Mg2HgZnSeTe3 in Cm by HSE06 (remark: doubtful: it includes the strain energy of another functional's geometry) → Mg3ZnSeTe3–Hg3ZnSeTe3 mixing energy (Cm endmembers as reference) 16.26 meV/atom